{"compound": "low-density a-InGaZnO4 model with ρ = 5.53 g·cm⁻³", "system": "O atom (bonded to 2 Ga and 1 Zn; 2.48 Å from the defect) at an O vacancy holding one H (charge +1; as H on metal; the missing O was bonded to 3 Ga and 1 Zn; nearest metals Ga at 2.1 Å, Zn at 2.2 Å, Ga at 2.4 Å, Ga at 2.5 Å and Ga at 3.1 Å)", "method": "LAK on r2SCAN geometries", "remark": "such values missed their lab check; a learned potential made the glass; the structure isn't a minimum in HSE06", "¹⁷O quadrupolar coupling constant C_Q [MHz]": 5.01}